Simulation summary

## orthorhombic KInF4 [Cmcm, No. 63]
r2SCAN results
ΔH_f: -2.92 eV per atom

## Cs7Cu2Cl11 [Pmm2]
r2SCAN+rVV10 results
ΔH_f: -1.85 eV per atom

## tetragonal BaIrGe3 [I4mm, No. 107]
r2SCAN results
magnetic moment per atom: 0.00 Bohr magnetons per atom

## Cs2Cr2Cl5F [Cc]
r2SCAN+U+rVV10 results
largest local moment: 3.10 μ_B
μ_0M_s: 0.00 T
energy by which FM order is favored over the best competing order: -12 meV per magnetic atom

## Cu2CoSnSe4 [I-42m]
r2SCAN+rVV10 results
theoretical lowest direct bandgap: 0.21 eV

## Mn5Si3-type Zr5Si3 [P63/mcm, No. 193], compare: mixture
RPBE results
RPBE band gap: 0.00 eV
observed: band gap = 0 eV (a metal, no gap)

## monoclinic KCrSnO4 [Pm, No. 6]
r2SCAN results
ΔH_f: -2.06 eV per atom

## tetragonal MnRuP [P4/nmm, No. 129]
r2SCAN+rVV10 results
ΔH_f: -0.57 eV per atom

## NaInS2 [R-3m]
r2SCAN+rVV10 results
ΔH_f: -1.13 eV per atom

## triclinic NbS4 [P-1, No. 2]
DD-r2SCANH with spin-orbit coupling results
DD-r²SCANH direct–fundamental gap difference E_g,dir − E_g: 0.04 eV

## tetragonal LaCoGe [P4/nmm, No. 129], ISPIN = 1
PBE results
ΔH_f: -0.59 eV per atom

## hexagonal RbPbYF6 [P-6, No. 174]
r2SCAN results
cell volume per atom: 14.8 Å^3/atom